Q: What does r2SCAN+rVV10 give for the reaction [C5H15N2Si]* + Ru(tmm)(CO)3 → [C5H15N2Si]Ru(tmm)(CO)2* + CO (Ru(tmm)(CO)3 = tricarbonyl(trimethylenemethane)ruthenium) at a full inhibitor layer of tris(dimethylamino)(methyl)silane (bound by SiMe(NMe2)3 + H* → SiC5H15N2* + C2H7N; 1.4 per nm²), less one molecule per cell, on amorphous SiO₂ surface bearing 4.1 OH groups per nm² (1.45 nm² cell) (remark: not checked against measurements; an unconfirmed saddle; one patch of a glass that a learned potential made; the slab has a lower form)?
A: The ETS relative to the separated reactants is 1.76 eV and the transition-state energy relative to the adsorbed state is 2.56 eV.